Task: estimate the r²SCAN+D3(BJ) result for S₄Se₂TaW₂ (space group No. 8).
Answer: formation energy -0.96 eV per atom

Q: What does PET-OMat-S (machine-learned potential) give for S₆TiV₅ (space group No. 162)?
A: The bulk modulus is 153 GPa.

Task: estimate the r²SCAN+D3(BJ)-ATM result for a (112̄0)-oriented surface of OSc (space group No. 166) (film thickness 4.9 Å).
Answer: surface energy 1.47 J/m²

Task: estimate the HSE result for MgZr2Pt (space group P4mm).
Answer: density of states within about 0.2 eV of the Fermi level 0.408 states/eV per atom and mean Fermi velocity 5.869 10⁵ m/s

Q: What does r²SCAN give for the (101) surface of BaZnSe2 (space group P42/m) (4.3 Å film)?
A: The ionization energy is 5.29 eV.

Q: What does r²SCAN give for a Pb_Ge center in Ge₆Ru₇Zr₄ (space group No. 229) (1 out of 12)?
A: The lattice constant a is 8.186 Å, the mean distance from the doped site to its 5 nearest neighbours is 2.730 Å and the change in volume per atom is 1.802 %.

Q: What does r²SCAN give for a neutral Cu vacancy (site 2 of 2) in MgAgCu2 (space group I-4m2) (32-atom cell, from the pure elements)?
A: The formation energy is 0.58 eV.

Q: What does r²SCAN give for a Cl_S center (site 1 of 3) in a sheet of S₃SeTaW (1 out of 18) (remark: doubtful)?
A: The work function is 5.60 eV.

Task: estimate the HSE result for a neutral Sn_Mg center in MgSn₅ (space group No. 189) (36-atom host supercell) (remark: doubtful).
Answer: density of states within about 0.4 eV of the Fermi level 0.441 states/eV per atom

Task: estimate the GGA-PBEsol result for a (112̄0)-oriented surface of AsK₂Pb₂Sb (space group No. 156) (film thickness 4.4 Å).
Answer: ionization energy 2.62 eV

Q: What does BEEF-vdW give for a (112̄0)-oriented surface of CNTaTi (space group No. 160) (film thickness 6.1 Å) (remark: doubtful: it includes the strain energy of another functional's geometry)?
A: The surface energy is 3.02 J/m².

Q: What does r²SCAN+SOC give for B₃GaN₂P₂ (space group No. 8)?
A: The density of states within about 0.4 eV of the Fermi level is 0.104 states/eV per atom.

Task: estimate the HISS result for Ru₆V₅Zn (space group No. 65).
Answer: density of states within about 0.4 eV of the Fermi level 0.692 states/eV per atom

Q: What does TPSS give for NaO₃Ru (space group No. 12)?
A: The density of states within about 0.4 eV of the Fermi level is 0.497 states/eV per atom.

Q: What does HISS give for the (010) surface of Cd3ZnSe3Te (space group Cm) (6.4 Å film)?
A: The electron affinity is 3.55 eV.

Task: estimate the DFT-LDA result for a neutral Cl vacancy in Al2Te2ClBr (space group Cm) (36-atom cell, from the pure elements) (remark: doubtful: it includes the strain energy of another functional's geometry).
Answer: formation energy 3.57 eV

Task: estimate the GGA-PBEsol result for a (112̄0)-oriented surface of MAX-phase AlCHf₂ (film thickness 6.5 Å).
Answer: work function 3.30 eV

Q: What does r²SCAN+rVV10 give for CrMo₈W₂ (space group No. 12)?
A: The volume is 15.2 Å³ per atom.

Q: What does optB88-vdW give for Zn substituting for Mg (site 3 of 3) in Mg5In (space group C2/m) (1 in 45) (remark: doubtful: it includes the strain energy of another functional's geometry)?
A: The substitution energy is 0.01 eV.

Q: What does PBEsol+SOC give for a Fe_Si center in high-pressure clinoenstatite (MgO₃Si) (12.5% Fe-doped)?
A: The net spin moment of the cell is 3.998 μB, the largest spin moment on one atom is 3.040 μB and the largest orbital moment on one atom, in size is 0.006 μB.

Q: What does r²SCAN give for a (1 0 1)-oriented surface of MoNb₅W₄ (space group No. 123) (film thickness 12.6 Å)?
A: The work function is 3.85 eV.

Task: estimate the r²SCAN result for a (1 0 0)-oriented surface of FeNi₂Pt (space group No. 119) (film thickness 7.3 Å).
Answer: mean distance to the nearest neighbour 2.503 Å, distance between the film's outermost nuclei 5.511 Å and shortest distance between two atoms 2.475 Å

Task: estimate the r²SCAN+SOC result for a (0 0 1)-oriented surface of PoSr (space group No. 225) (film thickness 10.1 Å).
Answer: ionization energy 3.85 eV

Task: estimate the r²SCAN result for a (1 0 0)-oriented surface of CaFeNiSi₂ (space group No. 119) (film thickness 11.6 Å) (remark: doubtful).
Answer: surface energy 1.53 J/m²